1. MnCr₅(110) slab (space group No. 12), 10.6 Å thick film: PBEsol mean nearest-neighbor separation 2.304 angstrom, film thickness t from the outermost nuclear positions 9.439 angstrom, shortest interatomic distance 2.180 angstrom
2. Sc₃As₂S, (101̄0)-oriented slab, ~10 Å thick ({211} of the parent cubic lattice), outermost Sc replaced by Bi: PBEsol mean nearest-neighbor separation 2.585 angstrom, vertical height h between the lowest and highest atoms 10.07 angstrom, nearest-neighbour distance from a substitution site to the rest of the slab 2.676 angstrom
3. RuZn4 (space group I4/m), (110) surface, 8.8 Å film: r²SCAN mean nearest-neighbor separation 2.556 angstrom, film thickness t from the outermost nuclear positions 7.723 angstrom, shortest interatomic distance 2.480 angstrom
4. Ni₅Ta(100) slab (space group No. 65), 5.4 Å thick film: r²SCAN mean nearest-neighbor separation 2.446 angstrom, film thickness t from the outermost nuclear positions 3.721 angstrom, shortest interatomic distance 2.393 angstrom
5. Sn₂Te₅(010) slab (space group No. 12), 10.7 Å thick film: r²SCAN mean nearest-neighbor separation 2.860 angstrom, film thickness t from the outermost nuclear positions 8.883 angstrom, shortest interatomic distance 2.804 angstrom
6. Cr₄GeC₂As(112̄0) slab (space group No. 187), 7.3 Å thick film: PBEsol mean nearest-neighbor separation 2.054 angstrom, film thickness t from the outermost nuclear positions 6.492 angstrom, shortest interatomic distance 1.876 angstrom
7. Zn₃Cd₃S₄Se₂(100) slab (space group No. 5), 6.0 Å thick film: HSE06 mean nearest-neighbor separation 2.366 angstrom, film thickness t from the outermost nuclear positions 4.592 angstrom, shortest interatomic distance 2.276 angstrom
8. Sr₄Sb₂O(100) slab (space group No. 107), 9.9 Å thick film: r²SCAN mean nearest-neighbor separation 2.797 angstrom, film thickness t from the outermost nuclear positions 7.862 angstrom, shortest interatomic distance 2.458 angstrom
9. CoCr₂B₂(101) slab (space group No. 127), 6.5 Å thick film: r²SCAN mean nearest-neighbor separation 1.989 angstrom, film thickness t from the outermost nuclear positions 6.042 angstrom, shortest interatomic distance 1.738 angstrom
10. Rh₃Ir₄(001) slab (space group No. 139), 13.3 Å thick film: r²SCAN mean nearest-neighbor separation 2.672 angstrom, film thickness t from the outermost nuclear positions 11.34 angstrom, shortest interatomic distance 2.648 angstrom
11. MoYN₃(010) slab (space group No. 11), 5.4 Å thick film: HSE06 mean nearest-neighbor separation 1.897 angstrom, film thickness t from the outermost nuclear positions 4.007 angstrom, shortest interatomic distance 1.689 angstrom
12. InTa₂Se₂S₂(100) slab (space group No. 44), 6.8 Å thick film: r²SCAN mean nearest-neighbor separation 2.501 angstrom, film thickness t from the outermost nuclear positions 5.503 angstrom, shortest interatomic distance 2.327 angstrom